## monoclinic HfO2, F_{O}–H_{i} pair, on the O site with 3 Hf neighbours at a mean 2.08 Å, net spin 1 μB at charge -1 and 0 μB at charge -2, in a metastable form at charge -2
DFT-HSE06 results
remark: one charge is never the lowest (negative U); one charge would lose its carrier to a band
configuration coordinate displacement ΔQ for the -1/-2 transition: 2.31 amu^½ Å
maximum atomic displacement between charge states -1 and -2: 0.15 Å